Simulation summary

## indium aluminum telluride (InAlTe3) (space group P63/mmc), at a pressure of 2 GPa
DFT (PBE) results
relative volume change: -4.273 %

## gold sesquioxide (Au2O3) (space group Fdd2)
DFT (r2SCAN) results
electron band mass: 0.90 mₑ

## chalcopyrite zinc tin diarsenide
DFT (r2SCAN) results
elastic constant C33: 96.53 GPa
elastic constant C44: 47.53 GPa
ν (Hill average): 0.257
polycrystalline P-wave velocity: 4.493 km s⁻¹
transverse wave speed c_T in a polycrystalline solid: 2.569 km s⁻¹
Debye temperature from elastic constants: 289.8 K
experimental value: transverse speed of sound 2.49 km/s, Debye temperature 271.1 K (low-temperature limit)

## lanthanum gallium indium oxide (La2GaInO6) (space group R-3)
DFT-LDA results
formation energy per atom: -2.93 eV/atom

## Sn2SeS3 (space group R-3m)
DFT (PBEsol) results
Hill shear modulus: 25.60 GPa
Young's modulus E in the Hill approximation: 63.23 GPa
elastic constant C11: 74.92 GPa
elastic constant C12: 21.64 GPa
elastic constant C13: 19.74 GPa

## magnesium zinc oxide (MgZn3O4) (space group I-42m)
PET-OMat-S+D3(BJ) (machine-learned potential) results
remark: without LO-TO splitting
highest Γ-point phonon frequency: 539 1/cm

## AlO3Sb (space group P4mm), at a pressure of 1 GPa
rev-vdW-DF2 results
V/N: 11.4 Å3/atom

## platinum iridium nickel silicide (PtIrNi2Si4) (space group Pm)
DFT (r2SCAN) results
remark: doubtful: it includes the strain energy of another functional's geometry
formation energy per atom: -0.61 eV/atom

## Fe2AsCl (space group P-6m2)
r2SCAN+rVV10 results
electronic density of states near the Fermi level (within about 0.2 eV): 1.187 states/eV per atom
mean magnitude of the group velocity on the Fermi surface: 1.836 10⁵ m/s
spin polarisation of the electronic states near the Fermi level: -51.86 %
largest atomic spin magnetic moment: 2.751 μ_B

## titanium niobium molybdenum silicide (TiNbMoSi6) (space group P2), +1.2% biaxial strain parallel to (001)
WC results
V/N: 14.2 Å3/atom

## lithium silver arsenide (LiAg2As) (space group Fm-3m)
SevenNet-l3i5 (machine-learned potential) results
elastic constant C11: 64.25 GPa
elastic constant C12: 75.41 GPa
elastic constant C44: 24.03 GPa

## HfSn2S6, sheet
HSE03 results
electron affinity χ: 5.53 eV